First-principles data

rock-salt titanium(IV) carbide ([111] axis strained uniaxially by +1%) was studied in GFN1-xTB (tight binding), where its elastic strain energy equals 1.123 meV per atom and its uniaxial tensile stress (negative in compression) equals 3.515 GPa.
Within DFT (PBEsol), ordered In<sub>0.25</sub>Al<sub>0.75</sub>Sb in Pmm2, No. 25 ([100] axis strained uniaxially by -1.6%) is found to have an elastic strain energy of 1.798 meV per atom and a uniaxial tensile stress (negative in compression) of -1.191 GPa.
Within DFT-LDA, AuAgCl<sub>6</sub> in R-3, No. 148 (-1.5% biaxial strain parallel to (0001)) is found to have an elastic strain energy of 1.655 meV per atom and an average of the two in-plane principal stresses (tension taken as positive) of -0.886 GPa.
Within r2SCAN meta-GGA, Ag<sub>4</sub>S<sub>3</sub>O<sub>3</sub> in P1, No. 1 (under biaxial strain of +2% in the (100) plane, other dimensions fixed) is found to have an elastic strain energy of 6.205 meV per atom and an average of the two in-plane principal stresses (tension taken as positive) of 2.842 GPa.
Within Stillinger-Weber (force field), Cd<sub>3</sub>HgS<sub>2</sub>Te<sub>2</sub> in P3m1, No. 156 ([0001] axis strained uniaxially by +2%) is found to have an elastic strain energy of 2.608 meV per atom and a uniaxial tensile stress (negative in compression) of 1.451 GPa.
Within N12, Cu2ZnGeS3Te in #8 (applied [001]–[010] shear of +4.5%) is found to have an elastic strain energy of 4.751 meV per atom and a shear component of the stress tensor of 1.675 GPa.
SrCa<sub>4</sub>CdSe<sub>6</sub> in C2/m, No. 12 (-2.4% biaxial strain parallel to (010)) was studied in PET-OMat-S (machine-learned potential), where its elastic strain energy equals 9.466 meV per atom and its average of the two in-plane principal stresses (tension taken as positive) equals -2.392 GPa.
Mg<sub>2</sub>Si<sub>2</sub>PSbAs<sub>2</sub> in C2, No. 5 (-1.5% biaxial strain parallel to (001)) was studied in DFT (PBEsol), where its elastic strain energy equals 3.427 meV per atom and its average of the two in-plane principal stresses (tension taken as positive) equals -1.534 GPa.
Within DFT (PBEsol), K<sub>2</sub>BeGeTe<sub>4</sub> in I-4, No. 82 (under biaxial strain of +3% in the (001) plane, other dimensions fixed) is found to have an elastic strain energy of 11.25 meV per atom and an average of the two in-plane principal stresses (tension taken as positive) of 1.686 GPa.
Al<sub>2</sub>SiS in I-42d, No. 122 ([100] axis strained uniaxially by +1%) was studied in r2SCAN meta-GGA, where its elastic strain energy equals 0.431 meV per atom and its uniaxial tensile stress (negative in compression) equals 0.665 GPa.
Within DFT-LDA, rock-salt lead monotelluride in Fm-3m, No. 225 ([111] axis strained uniaxially by +3.6%) is found to have an elastic strain energy of 5.592 meV per atom and a uniaxial tensile stress (negative in compression) of 1.578 GPa.
Within DFT (PBEsol), zinc-blende mercury(II) selenide in F-43m, No. 216 (+1% biaxial strain parallel to (110)) is found to have an elastic strain energy of 1.297 meV per atom and an average of the two in-plane principal stresses (tension taken as positive) of 0.736 GPa.
Mg<sub>2</sub>CdZnO<sub>4</sub> in I-42m, No. 121 (under biaxial strain of +2.4% in the (001) plane, other dimensions fixed) was studied in r2SCAN+D3(BJ), where its elastic strain energy equals 11.85 meV per atom and its average of the two in-plane principal stresses (tension taken as positive) equals 5.949 GPa.
AlBP2 in R3m (+2% uniaxial strain along [0001], other dimensions held) was studied in r2SCAN meta-GGA, where its elastic strain energy equals 5.538 meV per atom and its uniaxial tensile stress (negative in compression) equals 5.573 GPa.
Within DFT-LDA, SnO (tin(II) oxide) in Pmn2<sub>1</sub>, No. 31 (under biaxial strain of +2% in the (001) plane, other dimensions fixed) (remark: doubtful: it relaxed to a cell whose proportions differ from the given one's by over 8%) is found to have an elastic strain energy of 3.131 meV per atom and an average of the two in-plane principal stresses (tension taken as positive) of 1.585 GPa.
Within r2SCAN meta-GGA, cubic dicalcium stannide ([001] axis strained uniaxially by +1%) is found to have an elastic strain energy of 0.677 meV per atom and a uniaxial tensile stress (negative in compression) of 0.641 GPa.